First-principles data

r²SCAN gives Nb₅Ge [No. 65] a bulk modulus K of 177 GPa.
r2SCAN's bands fitted to HSE06's (with spin-orbit coupling) gives CuInSiS₄ [No. 82] an E_g of the adopted band structure in HSE06 with spin-orbit interaction of 2.81 eV.
HSE gives CsV₂I₆ [No. 162] a calculated E_g of 0.0 eV.
r²SCAN predicts that ScHfPd6 [P63/mmc] has a shear modulus of 77 GPa and an E of 203 GPa.
HSE06+D3 predicts that CaSn₂O₃ [No. 62] has an atomic volume of 17 Å3/atom.
r2SCAN+rVV10 predicts that AlICl₂ [No. 12] has a bulk modulus K of 7 GPa.
r²SCAN predicts that Ca₃MnN₃ [No. 63] has a shear modulus of 56 GPa and an E of 141 GPa.
HSE predicts that Mg2ZnS3 [Cc] has a calculated minimum direct band gap of 4.16 eV.
r2SCAN+rVV10 gives chalcopyrite BeSnAs₂ a formation energy of -0.3 eV per atom.
r²SCAN gives a (2 0 1̄)-oriented surface of Sr₂Rh₂Al [No. 15] a surface energy of 0.9 J m-2.
r2SCAN+rVV10 predicts that RbHg₂In₄ [No. 65] has a bulk modulus K of 34 GPa.
HSE06+D3 predicts that Ag2CdSiTe4 [I-42m] has a calculated minimum direct band gap of 1.24 eV, a calculated band gap with SOC of 1.01 eV, a ρ_calc of 6.01 g/cc and an energy relative to the most stable decomposition products of 18 meV per atom.